{"formula": "Sr₂Mg₅Si₃", "sg": "P4mm, No. 99", "xc": "WC", "density of states within about 0.2 eV of the Fermi level [states/eV per atom]": 0.279}
{"formula": "AlYAu₂", "sg": "Fm3̄m, No. 225", "xc": "AM05", "density of states within about 0.2 eV of the Fermi level [states/eV per atom]": 0.417, "mean Fermi velocity [10⁵ m/s]": 8.008}